First-principles data

With DFT-LDA, we obtain for NiYGe (P63/mmc) (remark: doubtful: it includes the strain energy of another functional's geometry) a ΔEf of -0.83 eV per atom.